Calculated properties

Calculations on CsCl-type RuAl (uniaxial strain ∥ [001]: +2.4%) with DFT (PBE) (remark: without LO-TO splitting) yield an ω_max(Γ) of 307 1/cm. With DFT (PBEsol), we obtain for TaTi2C3 [P-6m2] a calculated density of 7.094 g/cm3, a nearest-neighbor distance averaged over all atoms of 2.091 angstrom, a unit cell dimension a of 3.621 angstrom, a c-axis lattice parameter of 12.89 angstrom and a mean distance between the titanium site and the 5 closest atoms of 2.110 angstrom. Calculations on TaW2MoC4 [Amm2] (lattice parameters set to TaW2MoN4 values) with DFT (PBEsol) yield a theoretical electronic band gap of 0.00 eV. Calculations on Au2PbP2 [Cmcm] ((010) plane strained biaxially by +0.75%) with DFT (PBE) yield an average DOS within approximately ±0.2 eV of the Fermi level of 0.345 states/eV per atom, a strain energy of 1.296 meV atom⁻¹ and a mean in-plane normal stress in the tension-positive convention of 1.208 GPa. Calculations on PbSi9 [R3m] (pressure: 6 GPa) with PET-MAD-S 1.6 (machine-learned potential) yield an average volume per atom of 20.4 A^3/atom. With DFT-LDA, we obtain for InB5N4P2 [Cm] (remark: doubtful: it includes the strain energy of another functional's geometry) a ΔH_f of -0.31 eV/atom. Calculations on H2PbMoO6 [R-3] with PET-OMAD-S (machine-learned potential) (remark: without LO-TO splitting) yield an ω_max(Γ) of 1303 1/cm. Calculations on Cs2TiF6 [P-3m1] with PET-MAD-S 1.6 (machine-learned potential) yield a second-order elastic constant C44 of 14.09 GPa, a Poisson's ratio (Voigt–Reuss–Hill average) of 0.298, a speed of sound (longitudinal, polycrystalline) of 3.216 km/s, a speed of sound (shear waves, polycrystal) of 1.726 km/s and a Debye temperature derived from elastic moduli of 218.0 K.